Calculated properties

orthorhombic ordered Mg0.75Zn0.25O in Pmmm, P = 4 GPa by BLYP -> computed band gap 2.95 eV